Calculated properties

1. Ni9Ge2As (P4/mmm), neutral point defect Ge_Ni (site 4 of 4), 48-atom cell, chemical potentials of the pure elements: BEEF-vdW (remark: doubtful: it includes the strain energy of another functional's geometry) ΔEf 1.66 eV